Simulation summary

a mean-field microkinetic model on optB88-vdW//rev-vdW-DF2 (worse than guessing on published processes) predicts that thermal atomic layer deposition of copper on Cu(111) from copper acetylacetonate (Cu(acac)2) and CH3CH2OH (doses: 10 Pa for 2 s then 100 Pa for 10 s, with 5 s purges, acac: acetylacetonate) (remark: this model missed its lab check; the precursor already loosens a ligand as it lands; the model has no sink for the precursor's carbon, so any that stays limits growth; no sign that the precursor is stable; near this end, a gap in growth may be false, as a full layer can jam in the model) has an atomic layer deposition window, upper temperature (scanned 50–400 °C) of 150 °C.
a mean-field microkinetic model on r2SCAN+rVV10//rev-vdW-DF2 (worse than guessing on published processes) predicts that MoSi2 growth on Si-terminated h-MoSi2(10-11) by thermal ALD with sequential MoF6 and SiH3N(CH3)2 pulses (doses: 10 Pa for 2 s then 100 Pa for 10 s, with 5 s purges) (remark: this model missed its lab check; saturation is unsure, as dense layers rebuild the surface; a dose's limit may be the assumed depth at some temperatures; near this end, the outcome rests on a by-product's vapour pressure, which is very unsure) has an atomic layer deposition window, upper temperature (scanned 50–400 °C) of 200 °C.
a mean-field microkinetic model on r2SCAN+rVV10//rev-vdW-DF2 (worse than guessing on published processes) gives the Ru(cymene)(chd)/purge/O2/purge sequence for thermal ALD of Ru on Ru(10-15) (doses: 10 Pa for 2 s then 100 Pa for 10 s, with 5 s purges, chd: 1,3-cyclohexadiene, cymene: p-cymene) (remark: this model missed its lab check; every site acts as a step edge in the model; the precursor already loosens a ligand as it lands; the model has no sink for the precursor's carbon, so any that stays limits growth; no sign that the precursor is stable; saturation is unsure, as dense layers rebuild the surface) an atomic layer deposition window, upper temperature (scanned 50–400 °C) of 400 °C.
a mean-field microkinetic model on RPBE//rev-vdW-DF2 (worse than guessing on published processes) predicts that thermal ALD of Ni on Ni(111) from Ni(tmeda)Cl2, then O3, then H2 (doses: 10 Pa for 2 s then 100 Pa for 10 s then 100 Pa for 10 s, with 5 s purges, tmeda: tetramethylethylenediamine) (remark: this model missed its lab check; the model has no sink for the precursor's carbon, so any that stays limits growth; no sign that the precursor is stable; the precursor may be bound too weakly, as this method favours another spin) has an atomic layer deposition window, upper temperature (scanned 50–400 °C) of 325 °C.
a mean-field microkinetic model on rev-vdW-DF2 (worse than guessing on published processes) predicts that [RhCl(PF3)2]2 + CH3CH2I + H2 thermal ALD of Rh on an Rh(111) substrate, reactants dosed in the order listed (doses: 10 Pa for 2 s then 100 Pa for 10 s then 100 Pa for 10 s, with 5 s purges) (remark: this model missed its lab check) has an atomic layer deposition window, upper temperature (scanned 50–400 °C) of 250 °C.
a mean-field microkinetic model on optB88-vdW//rev-vdW-DF2 (worse than guessing on published processes) gives thermal ALD of Ir on Ir(211) using Ir(hfac)(CO)2 followed by O2 (doses: 10 Pa for 2 s then 100 Pa for 10 s, with 5 s purges, hfac: hexafluoroacetylacetonate) (remark: this model missed its lab check; every site acts as a step edge in the model; the precursor already loosens a ligand as it lands; the model has no sink for the precursor's carbon, so any that stays limits growth; no sign that the precursor is stable; crowding rests on a rough rule; near this end, the outcome rests on a by-product's vapour pressure, which is very unsure) an atomic layer deposition window, upper temperature (scanned 50–400 °C) of 400 °C.
a mean-field microkinetic model on rev-vdW-DF2 (worse than guessing on published processes) predicts that thermal ALD of NiSi2 on Si-terminated NiSi2(111) from Ni(Me-amd)2, then Si3H8 (doses: 10 Pa for 2 s then 100 Pa for 10 s, with 5 s purges, Me-amd: N,N'-dimethylacetamidinate) (remark: this model missed its lab check; growth from the precursor alone may be false; the precursor already loosens a ligand as it lands; the model has no sink for the precursor's carbon, so any that stays limits growth; no sign that the precursor is stable; saturation is unsure, as dense layers rebuild the surface; the precursor may go on decomposing, so the real window may end far lower; near this end, a gap in growth may be false, as a full layer can jam in the model) has an atomic layer deposition window, upper temperature (scanned 50–400 °C) of 150 °C.